According to DFT (r2SCAN), the Sc-Mg-Pt-Ga compound ScMgPt4Ga2 (space group P4/mmm, #123) has a magnitude of the Mg quadrupole coupling constant of 1.74 MHz and a highest zero-field quadrupole resonance frequency of the Mg nuclei of 0.522 MHz.
At the DFT (r2SCAN) level, the Ba-Ca-Mg-Ag compound BaCaMg2Ag4 (space group R-3m, #166) shows a magnitude of the Ca quadrupole coupling constant of 1.45 MHz, a highest zero-field quadrupole resonance frequency of the Ca nuclei of 0.310 MHz, a principal EFG component V_zz at the Mg site of 2.27 ×10²¹ V/m², an EFG asymmetry (Mg) of 0.00, a magnitude of the Mg quadrupole coupling constant of 10.9 MHz and a highest zero-field quadrupole resonance frequency of the Mg nuclei of 3.28 MHz.
At the DFT (r2SCAN) level, La3Pd2CuAl3 (space group P-62m) shows a magnitude of the Pd quadrupole coupling constant of 254 MHz, a highest zero-field quadrupole resonance frequency of the Pd nuclei of 76.3 MHz, a principal EFG component V_zz at the Cu site of -1.77 ×10²¹ V/m², an EFG asymmetry (Cu) of 0.00, a magnitude of the Cu quadrupole coupling constant of 9.40 MHz and a highest zero-field quadrupole resonance frequency of the Cu nuclei of 4.70 MHz.
At the r2SCAN+rVV10 level, the lithium barium lanthanum selenide LiBaLaSe3 (space group Cmcm, #63) shows a magnitude of the Ba quadrupole coupling constant of 21.2 MHz, a highest zero-field quadrupole resonance frequency of the Ba nuclei of 11.0 MHz, a principal EFG component V_zz at the La site of 3.07 ×10²¹ V/m², an EFG asymmetry (La) of 0.39, a magnitude of the La quadrupole coupling constant of 15.3 MHz and a highest zero-field quadrupole resonance frequency of the La nuclei of 3.23 MHz.
At the DFT (r2SCAN) level, CePd2Zn3 (space group P6/mmm) shows a magnitude of the Zn quadrupole coupling constant of 15.9 MHz and a highest zero-field quadrupole resonance frequency of the Zn nuclei of 4.33 MHz.
At the DFT (r2SCAN) level, the zinc tantalum oxide Zn2Ta2O7 (space group C2/c, #15) shows a magnitude of the Ta quadrupole coupling constant of 1224 MHz and a highest zero-field quadrupole resonance frequency of the Ta nuclei of 260 MHz.
According to r2SCAN+rVV10, C8H16B2CaN4 (space group Ccce, #68) has a magnitude of the B quadrupole coupling constant of 0.501 MHz, a highest zero-field quadrupole resonance frequency of the B nuclei of 0.283 MHz, a principal EFG component V_zz at the N site of -9.25 ×10²¹ V/m², an EFG asymmetry (N) of 0.44, a magnitude of the N quadrupole coupling constant of 4.57 MHz and a highest zero-field quadrupole resonance frequency of the N nuclei of 3.93 MHz.
According to DFT (r2SCAN), CrFe14Al (space group P4/mmm) has a magnitude of the Al quadrupole coupling constant of 0.718 MHz and a highest zero-field quadrupole resonance frequency of the Al nuclei of 0.215 MHz.
According to DFT (r2SCAN), the Cs-Rb-Au compound CsRb2Au3 (space group P4/mmm, #123) has a magnitude of the Rb quadrupole coupling constant of 2.16 MHz and a highest zero-field quadrupole resonance frequency of the Rb nuclei of 1.08 MHz.
At the DFT (r2SCAN) level, the Dy-Zn-In compound DyZnIn (space group P63/mmc, #194) shows a magnitude of the In quadrupole coupling constant of 151 MHz and a highest zero-field quadrupole resonance frequency of the In nuclei of 25.1 MHz.
At the DFT (r2SCAN) level, Sr2Co2Ge2N (space group C2/m, #12) shows a magnitude of the Co quadrupole coupling constant of 36.7 MHz, a highest zero-field quadrupole resonance frequency of the Co nuclei of 7.04 MHz, a principal EFG component V_zz at the Ge site of 8.40 ×10²¹ V/m², an EFG asymmetry (Ge) of 0.19, a magnitude of the Ge quadrupole coupling constant of 39.8 MHz and a highest zero-field quadrupole resonance frequency of the Ge nuclei of 6.62 MHz.
At the DFT (r2SCAN) level, the Sc-Zn-Ga compound Sc3Zn2Ga (space group P4/mmm, #123) shows a magnitude of the Ga quadrupole coupling constant of 12.0 MHz and a highest zero-field quadrupole resonance frequency of the Ga nuclei of 6.01 MHz.
At the r2SCAN+rVV10 level, Sr2Ca4Sb3F2 (space group I4/mmm, #139) shows a magnitude of the Ca quadrupole coupling constant of 2.04 MHz, a highest zero-field quadrupole resonance frequency of the Ca nuclei of 0.437 MHz, a principal EFG component V_zz at the F site of -2.56 ×10²¹ V/m² and an EFG asymmetry (F) of 0.00.
At the DFT (r2SCAN) level, the Sc-Zr-Cu compound Sc2ZrCu9 (space group R-3m, #166) shows a magnitude of the Zr quadrupole coupling constant of 23.2 MHz and a highest zero-field quadrupole resonance frequency of the Zr nuclei of 6.96 MHz.
At the r2SCAN+rVV10 level, CuSbSe3 (space group Cmc21, #36) shows a magnitude of the Sb quadrupole coupling constant of 86.3 MHz and a highest zero-field quadrupole resonance frequency of the Sb nuclei of 24.6 MHz.
At the r2SCAN+rVV10 level, the magnesium cadmium zinc telluride MgCd2ZnTe4 (space group I-4, #82) shows a magnitude of the Zn quadrupole coupling constant of 0.309 MHz, a highest zero-field quadrupole resonance frequency of the Zn nuclei of 0.093 MHz, a principal EFG component V_zz at the Te site of -10.7 ×10²¹ V/m² and an EFG asymmetry (Te) of 0.27.
According to DFT (r2SCAN), LaIr2Ge2 (space group I4/mmm) has a magnitude of the Ge quadrupole coupling constant of 25.7 MHz and a highest zero-field quadrupole resonance frequency of the Ge nuclei of 4.29 MHz.
At the r2SCAN+rVV10 level, Cu2As2Se5 (space group C2/m, #12) shows a magnitude of the As quadrupole coupling constant of 104 MHz and a highest zero-field quadrupole resonance frequency of the As nuclei of 52.2 MHz.
According to DFT (r2SCAN), the magnesium platinum antimonide Mg2Pt3Sb (space group R-3m, #166) has a magnitude of the Sb quadrupole coupling constant of 82.2 MHz and a highest zero-field quadrupole resonance frequency of the Sb nuclei of 24.7 MHz.
At the DFT (r2SCAN) level, Zr5TiGa3 (space group P63/mcm) shows a magnitude of the Ga quadrupole coupling constant of 13.1 MHz and a highest zero-field quadrupole resonance frequency of the Ga nuclei of 6.53 MHz.
At the DFT (r2SCAN) level, the calcium magnesium platinum silicide Ca2MgPt3Si4 (space group P-4m2, #115) shows a magnitude of the Mg quadrupole coupling constant of 0.744 MHz and a highest zero-field quadrupole resonance frequency of the Mg nuclei of 0.223 MHz.
According to r2SCAN+rVV10, KLiInI3 (space group P21/m) has a magnitude of the Li quadrupole coupling constant of 0.033 MHz, a highest zero-field quadrupole resonance frequency of the Li nuclei of 0.018 MHz, a principal EFG component V_zz at the In site of -4.07 ×10²¹ V/m², an EFG asymmetry (In) of 0.31, a magnitude of the In quadrupole coupling constant of 75.9 MHz and a highest zero-field quadrupole resonance frequency of the In nuclei of 12.6 MHz.
According to DFT (r2SCAN), the Hf-Ti-Ag compound HfTiAg (space group P4/nmm, #129) has a magnitude of the Ti quadrupole coupling constant of 20.7 MHz, a highest zero-field quadrupole resonance frequency of the Ti nuclei of 4.43 MHz, a principal EFG component V_zz at the Ag site of -4.73 ×10²¹ V/m² and an EFG asymmetry (Ag) of 0.01.
According to DFT (r2SCAN), the titanium vanadium boride TiV2B4 (space group Immm, #71) has a magnitude of the V quadrupole coupling constant of 2.48 MHz and a highest zero-field quadrupole resonance frequency of the V nuclei of 0.481 MHz.
At the DFT (r2SCAN) level, La4MgZn2 (space group R-3m) shows a magnitude of the Zn quadrupole coupling constant of 2.24 MHz and a highest zero-field quadrupole resonance frequency of the Zn nuclei of 0.671 MHz.
According to DFT (r2SCAN), the Sc-Hf-Fe compound ScHf2Fe (space group Cmcm, #63) has a magnitude of the Hf quadrupole coupling constant of 279 MHz, a highest zero-field quadrupole resonance frequency of the Hf nuclei of 58.6 MHz, a principal EFG component V_zz at the Fe site of 4.16 ×10²¹ V/m² and an EFG asymmetry (Fe) of 0.17.
At the DFT (r2SCAN) level, the strontium platinum zinc phosphide Sr2Pt7ZnP3 (space group I-4m2, #119) shows a magnitude of the Zn quadrupole coupling constant of 0.381 MHz and a highest zero-field quadrupole resonance frequency of the Zn nuclei of 0.114 MHz.
At the DFT (r2SCAN) level, the Sc-Mg-Au compound ScMg2Au3 (space group P4/mmm, #123) shows a magnitude of the Mg quadrupole coupling constant of 0.225 MHz and a highest zero-field quadrupole resonance frequency of the Mg nuclei of 0.068 MHz.
At the DFT (r2SCAN) level, the copper cobalt telluride CuCoTe4 (space group C2/m, #12) shows a magnitude of the Co quadrupole coupling constant of 9.73 MHz and a highest zero-field quadrupole resonance frequency of the Co nuclei of 2.07 MHz.
According to DFT (r2SCAN), the Zr-Pd-Pt compound ZrPd2Pt8 (space group C2/m, #12) has a magnitude of the Pd quadrupole coupling constant of 22.6 MHz and a highest zero-field quadrupole resonance frequency of the Pd nuclei of 6.76 MHz.
At the r2SCAN+U level, SrMn(PO4)2 (space group P-3, #147) shows a magnitude of the Mn quadrupole coupling constant of 9.47 MHz, a highest zero-field quadrupole resonance frequency of the Mn nuclei of 2.84 MHz, a principal EFG component V_zz at the P site of -2.57 ×10²¹ V/m² and an EFG asymmetry (P) of 0.00.
At the DFT (r2SCAN) level, the Cr-Mn-Ru-Ga compound CrMnRu4Ga2 (space group P4/mmm, #123) shows a magnitude of the Mn quadrupole coupling constant of 2.10 MHz, a highest zero-field quadrupole resonance frequency of the Mn nuclei of 0.599 MHz, a principal EFG component V_zz at the Ru site of 1.16 ×10²¹ V/m², an EFG asymmetry (Ru) of 0.67, a magnitude of the Ru quadrupole coupling constant of 12.9 MHz and a highest zero-field quadrupole resonance frequency of the Ru nuclei of 3.61 MHz.